proustite Ag3AsS3, Si-for-As substitution (Si(As)), on 1 of 4 sublattice sites
functional: DFT (PBEsol)
substitutional energy: 0.03 eV

Ce2YO3 (space group P-3m1, no. 164), Hf-for-Y substitution (Hf(Y)), on 1 of 4 sublattice sites
functional: PET-OMat-S (machine-learned potential)
substitutional energy: 1.29 eV